According to r2SCAN+rVV10+SOC, LaNiAl in P-62m has a volume per atom of 19.8 Å³/atom. At the PET-OMat-S (machine-learned potential) level, the gallium aluminum nitride GaAl5N6 in #156 (ε_[0001] = -1%, uniaxial) shows a volume per atom of 10.8 Å³/atom.